Calculated properties

Q: What does PET-OMAD-S (machine-learned potential) give for AuCaSrP in F4̄3m, no. 216?
A: The E_form is -0.90 eV atom⁻¹.

Q: What does HSE06 give for Nb₂HfN in P4/nmm, no. 129?
A: The E_form is -0.85 eV atom⁻¹.

Task: estimate the PBEsol result for Ga₂ZnPdLa in I4̄m2, no. 119.
Answer: E_form -0.66 eV atom⁻¹

Task: estimate the WC result for Mo₂NbTaC₃ in R3m, no. 160 (remark: doubtful: it includes the strain energy of another functional's geometry).
Answer: E_form -0.31 eV atom⁻¹

Task: estimate the HSE06 result for AuLa₂Ca in R3̄m, no. 166.
Answer: E_form -0.27 eV atom⁻¹

Task: estimate the optB88-vdW result for LaScCS in R3m (remark: doubtful: it includes the strain energy of another functional's geometry).
Answer: E_form -1.33 eV atom⁻¹

Task: estimate the LDA result for MoWNbS₆ in Cm, no. 8 (remark: doubtful: it includes the strain energy of another functional's geometry).
Answer: E_form -1.10 eV atom⁻¹

Task: estimate the SevenNet-l3i5 (machine-learned potential) result for SnNi₃Ca₂ in R3̄m, no. 166.
Answer: E_form -0.31 eV atom⁻¹

Q: What does HSE06 give for NiTi₂ in I4/mmm, no. 139 (remark: doubtful: it includes the strain energy of another functional's geometry)?
A: The E_form is -0.26 eV atom⁻¹.
Measurements on NiTi2 (Fd-3m) find a formation enthalpy of -83.68 kJ/mol (298 K).

Task: estimate the PBEsol result for SnNb₃S₈ in P3̄m1, no. 164 (remark: doubtful: it includes the strain energy of another functional's geometry).
Answer: E_form -0.86 eV atom⁻¹

Q: What does r²SCAN+D3(BJ)-ATM give for IrKS₂ in R3m, no. 160 (remark: doubtful: it includes the strain energy of another functional's geometry)?
A: The E_form is -0.95 eV atom⁻¹.

Task: estimate the vdW-DF2 result for NiCo₂W in I4/mmm, no. 139.
Answer: E_form -0.04 eV atom⁻¹

Task: estimate the PBEsol result for TiPbF₆ in Fm3̄m, no. 225.
Answer: E_form -3.04 eV atom⁻¹

Q: What does r²SCAN+D4 give for InZnAgS₃ in Cm, no. 8 (remark: doubtful: it includes the strain energy of another functional's geometry)?
A: The E_form is -0.73 eV atom⁻¹.

Task: estimate the r²SCAN+rVV10+SOC result for PbPo in F4̄3m, no. 216.
Answer: E_form 0.02 eV atom⁻¹

Q: What does PET-OMat-S (machine-learned potential) give for YSH in P6̄m2, no. 187?
A: The E_form is -1.57 eV atom⁻¹.